crystal, symmetry, system, method, surface energy per unit area [J m-2]
kesterite Cu2BeSnSe4, -, (100) face, r2SCAN+rVV10, 0.82
Mg3CdZn12Te16, #119, (001) face, r2SCAN meta-GGA, 0.41
Er2Al, Pnma, (101) surface, r2SCAN meta-GGA, 1.25
Gd4Si3S12, #14, (012) face, r2SCAN meta-GGA, 0.48
Zn2BeO3, #36, (310) face, r2SCAN meta-GGA, 1.22
SrCu7P8N16, #82, (101) face, r2SCAN meta-GGA, 0.38
CuMn2O6, #162, (0001) face, r2SCAN+U+rVV10, 0.99
ErCu4Ag, #216, (311) face, r2SCAN+rVV10, 1.83
La4Sb3, I-43d, (100) surface, r2SCAN+rVV10, 1.01
WFeB, #62, (001) face, r2SCAN meta-GGA, 3.25
Bi2O2(SO3), #1, (100) face, r2SCAN meta-GGA, 0.47
La3Ni6Ga2, #229, "(211) face, spin polarization neglected", r2SCAN meta-GGA, 1.14